Calculated properties

Formula & Symmetry & System & Functional & Anion-site hydrogen adsorption energy ΔE_ads [eV] \\
\hline
Ir2Ba7O13 (0 0 1) surface & P-1, no. 2 & on: anion & r²SCAN & -1.66 \\
FeK2GeSi2O9 (-1 1 2) surface & P-1, no. 2 & on: anion & r2SCAN+U & -2.87 \\
PbZr2O6 & Pbca & (100) surface & r²SCAN & -1.66 \\
MoO3 (1 0 0) surface & Pna21, no. 33 & on: anion & r2SCAN+U & -1.19 \\
Ti5Li11O16 (1 -2 4) surface & P-1, no. 2 & on: anion & r²SCAN & -2.63 \\
Ag2UW2O10 & Pnma & (001) surface & r²SCAN & -0.46 \\
ThPa3V5Si3O28 & P1 & (001) surface, on: anion & r²SCAN & -1.76 \\
RuCa2O4 (0 0 1) surface & Pbca, no. 61 & - & r²SCAN & -0.22 \\
CrLu2O6 (0 0 1) surface & P21/m, no. 11 & on: anion & r2SCAN+U & -0.75 \\
Ti11NiO24 (1 0 1) surface & C2/m, no. 12 & - & r2SCAN+U & -2.86 \\
Co2Ge3SbO12 & Cmm2 & (010) surface & r2SCAN+U & -2.79 \\
V3O5 (0 0 1) surface & P2/c, no. 13 & - & r2SCAN+U & -0.66 \\